DFT results

- Cu2ZnGeTe4 in I-4, No. 82, Mn(Ge) center, substituted fraction x = 1/4: DFT (r2SCAN) (remark: doubtful: the moment doesn't fit the electron count, so bands are partly filled on this k-mesh) net spin moment of the cell 3.62 μB, largest spin moment on one atom 4.265 μB
- WAlO4(110) in C2/m, No. 12, 9.7 Å slab: HSE03 calculated band gap 2.00 eV
- TiCu2Al(10-10) in P6_3/mmc, No. 194, 3.5 Å slab: DFT-PBEsol work function 3.91 eV
- Mg5Cu4Zn in P4/mmm, (110) surface, 8.8 Å film: DFT-PBEsol density of states within about 0.2 eV of the Fermi level 0.327 states/eV per atom